{"formula": "amorphous Si66H28N6 at 2.152 g/cm³", "xc": "DFT (r2SCAN)", "remark": "a learned potential made the glass", "DC dielectric constant": 13.8}
{"formula": "amorphous Ga29Ge13Se58", "xc": "DFT (r2SCAN)", "remark": "a learned potential made the glass", "DC dielectric constant": 12.0}
{"formula": "a-Ga–Ge–Te–Se (20 at.% Ga, 34 at.% Ge, 30 at.% Te and 16 at.% Se)", "xc": "DFT (r2SCAN)", "remark": "a learned potential made the glass", "DC dielectric constant": 18.0}
{"formula": "a-Ge–Sb–Se (15 at.% Ge, 10 at.% Sb and 75 at.% Se)", "xc": "DFT (r2SCAN)", "remark": "a learned potential made the glass", "DC dielectric constant": 12.1}